First-principles data

formula; functional; result
fcc Pt (111) deposited on orthorhombic Si2CN4 (100); r2SCAN+rVV10; "d_min (film–substrate) 2.03 Å; interfacial dipole energy 0.235 eV"
fcc Ag (110) deposited on chalcopyrite MgGeAs2 (110); r2SCAN+rVV10; "d_min (film–substrate) 2.56 Å; interfacial dipole energy -0.523 eV"
hexagonal Sr (0001) deposited on wurtzite-derived Zn2PN3 (100); r2SCAN+rVV10; "d_min (film–substrate) 2.42 Å; interfacial dipole energy -0.993 eV"
pyrochlore Bi2Ru2O7 (111) deposited on InSe (0001) [P6_3/mmc]; r2SCAN+rVV10; "d_min (film–substrate) 2.98 Å; interfacial dipole energy -0.212 eV"
hexagonal TaB2 (10-12) deposited on trigonal SrMg2N2 (10-11), coincidence cell 3; r2SCAN+rVV10; "d_min (film–substrate) 1.99 Å; interfacial dipole energy 2.75 eV"
trigonal SiO2 (10-10) deposited on rhombohedral RbYS2 (10-14); r2SCAN+rVV10; d_min (film–substrate) 2.05 Å
α-Pt2Si (100) deposited on hexagonal CuAlO2 (10-10); r2SCAN+rVV10; "d_min (film–substrate) 1.80 Å; interfacial dipole energy 0.800 eV"
Pm-3m ScPt3(100) on Cmc21 Bi2GeO5(110), fit 3; r2SCAN+rVV10; "d_min (film–substrate) 1.97 Å; interfacial dipole energy 1.01 eV"
cubic ScPt (110) deposited on cubic CoCr2O4 (110); r2SCAN+rVV10; "d_min (film–substrate) 1.89 Å; interfacial dipole energy -0.563 eV"
cubic TiW (100) [bcc (100)] deposited on trigonal SiO2 (01-11); r2SCAN+rVV10; d_min (film–substrate) 1.95 Å
I4/mmm ZrH2(101) on P21/c As2Se3(010), fit 2; r2SCAN+rVV10; "d_min (film–substrate) 2.45 Å; interfacial dipole energy -0.658 eV"
cubic LuPd (110) deposited on SiO2 (100) [P4_12_12]; r2SCAN+rVV10; d_min (film–substrate) 2.11 Å
Fm-3m SrF2(111) on P41212 SiO2(001); r2SCAN+rVV10; "d_min (film–substrate) 1.62 Å; interfacial dipole energy -2.62 eV"
cubic SrMg (100) deposited on cubic CsF (100), coincidence cell 2; r2SCAN+rVV10; "d_min (film–substrate) 2.00 Å; interfacial dipole energy 3.34 eV"
hexagonal WC (10-10) deposited on cubic PbTiO3 (100), coincidence cell 2; r2SCAN+rVV10; "d_min (film–substrate) 1.38 Å; interfacial dipole energy 0.652 eV"
hexagonal TaSi2 (10-10) deposited on orthorhombic RuSb2 (010); r2SCAN+rVV10; "d_min (film–substrate) 2.48 Å; interfacial dipole energy -0.787 eV"